First-principles data

WMo3 (space group P4/mmm), Vac_Mo^{0} defect (next to 4 Mo and 4 W), 32-atom cell | PBEsol | mean outward shift of the defect site's first shell of neighbours -0.017 Å | largest shift of a host atom 0.028 Å
Cu3Al (space group P21/m), Vac_Cu^{0} defect (next to 1 Al and 11 Cu), 32-atom cell | PBEsol | mean outward shift of the defect site's first shell of neighbours -0.027 Å | largest shift of a host atom 0.090 Å
Cd2SSe (space group P4/mmm), Vac_S^{0} defect, 32-atom cell | PBEsol | mean outward shift of the defect site's first shell of neighbours 0.149 Å | largest shift of a host atom 0.155 Å
Pb2SSe (space group P3m1), S_Se^{0} defect, 36-atom cell | PBEsol | mean outward shift of the defect site's first shell of neighbours -0.068 Å | largest shift of a host atom 0.079 Å
MgZn2O3 (space group P-3m1), neutral Zn vacancy, under +3% of biaxial strain in the (0001) plane ({111} on the underlying cubic axes), 24-atom cell | PBEsol | mean outward shift of the defect site's first shell of neighbours 0.134 Å | largest shift of a host atom 0.150 Å
LuNi2B2C (space group I4/mmm), Vac_C^{0} defect, 30-atom cell | LDA | mean outward shift of the defect site's first shell of neighbours 0.009 Å | largest shift of a host atom 0.071 Å
HfSnS2Se2 (space group P3m1), Vac_S^{0} defect (next to 3 Hf), 24-atom cell | PBE+D3(BJ) | mean outward shift of the defect site's first shell of neighbours 0.076 Å | largest shift of a host atom 0.076 Å
Be2MnCo (space group Fm-3m), neutral Mn vacancy, 32-atom cell | PBEsol | mean outward shift of the defect site's first shell of neighbours -0.186 Å | largest shift of a host atom 0.186 Å
Pd2AgSn2 (space group P3m1), neutral Pd vacancy (next to 3 Ag, 3 Pd and 5 Sn), 30-atom cell | PBEsol | mean outward shift of the defect site's first shell of neighbours -0.080 Å | largest shift of a host atom 0.186 Å
Sr2Sc2CAs2 (space group P-6m2), Vac_Sr^{0} defect, 28-atom cell | PBEsol | mean outward shift of the defect site's first shell of neighbours 0.150 Å | largest shift of a host atom 0.363 Å
CoNiTi2O6 (space group R3), Vac_Ti^{0} defect (site 2 of 2), 40-atom cell | PBEsol (remark: not the ground state) | mean outward shift of the defect site's first shell of neighbours 0.166 Å | largest shift of a host atom 0.237 Å
BP (space group I-4m2), P_B^{0} defect, under +1.5% of biaxial strain in the (001) plane, 32-atom cell | PBE | mean outward shift of the defect site's first shell of neighbours 0.231 Å | largest shift of a host atom 0.231 Å
Hf2TiS6 (space group P-3m1), Vac_S^{0} defect (site 2 of 3), 36-atom cell | PBE+D3(BJ) | mean outward shift of the defect site's first shell of neighbours 0.266 Å | largest shift of a host atom 0.271 Å
HfZrTi2O8 (space group C222), neutral O vacancy (next to 2 Ti and 1 Zr), 36-atom cell | PBEsol | mean outward shift of the defect site's first shell of neighbours 0.180 Å | largest shift of a host atom 0.215 Å
TiSiC2 (space group P3m1), Ti_Si^{0} defect (site 2 of 2), under -1.5% of biaxial strain in the (0001) plane (on the ordered crystal's own axes), 32-atom cell | PBEsol | mean outward shift of the defect site's first shell of neighbours 0.100 Å | largest shift of a host atom 0.105 Å
Sb2As2Se3Te3 (space group Cm), Vac_Te^{0} defect (site 1 of 3), 30-atom cell | PBE+D3(BJ) | mean outward shift of the defect site's first shell of neighbours -0.048 Å | largest shift of a host atom 0.212 Å